NiVO$_4$(001) surface (space group C2/m), 6.0 Å film by r2SCAN+rVV10 -> largest spin moment on one atom 0.940 μB
NiV2F12 (space group P-1), sheet, 2 layers by rVV10 -> largest spin moment on one atom 1.682 μB
NiBi$_2$F$_8$, 2D slab by r2SCAN+rVV10 -> largest spin moment on one atom 1.750 μB
CoAu$_2$In$_2$ (space group P3m1) by HISS -> largest spin moment on one atom 1.992 μB
CaIrO3 (space group Cmcm), (110) surface, 6.0 Å film by HSE06 (remark: doubtful) -> largest spin moment on one atom 0.503 μB
Ti2MnTe6, sheet by HISS -> largest spin moment on one atom 3.960 μB
V$_3$S$_4$ (space group C2/m) by HSE06 -> largest spin moment on one atom 1.986 μB
RbTaP$_2$O$_8$ (space group C2/m), neutral Ta interstitial (Ta$_{\mathrm{i}}$), 36-atom cell by r²SCAN (remark: doubtful) -> largest spin moment on one atom 0.453 μB
CoIn2 (space group I4/mcm), (101) surface, 6.3 Å film by r²SCAN (remark: doubtful: the cells may differ in a second way, such as a distortion that only some of them made, so their differences needn't come from the stated change) -> largest spin moment on one atom 1.345 μB
CdNiF4, (010) film, about 10 Å thick ({110} on the underlying tetragonal axes), with Cl for the outermost F by HSEsol -> largest spin moment on one atom 1.791 μB
V2FeS4 (space group C2/m) by sX-LDA -> largest spin moment on one atom 3.735 μB
SrMnCr2O8 (space group P-3) by GGA-PBEsol (remark: not the ground state) -> largest spin moment on one atom 3.753 μB
Rb$_3$WO$_3$F$_3$ (space group R3), N-on-O substitution (N$_{\mathrm{O}}$), 1 in 9 by GGA-PBEsol (remark: doubtful: differences from other cells or methods may come from unequal k-meshes, smearings or other settings) -> largest spin moment on one atom 0.548 μB
BaYb$_2$NiO$_5$(100) surface (space group Immm), 7.4 Å film by optPBE-vdW (remark: doubtful: the cells may be in different spin or electronic states, so their differences needn't come from the stated change; 4f levels left out; 4f moments left out) -> largest spin moment on one atom 1.364 μB
Ba$_2$UMnS$_5$O (space group I4mm) by PBEsol+SOC -> largest spin moment on one atom 3.913 μB, largest orbital moment on one atom, in size 0.631 μB
Mg$_6$CoNiO$_8$ (space group P4/mmm) by r²SCAN -> largest spin moment on one atom 2.671 μB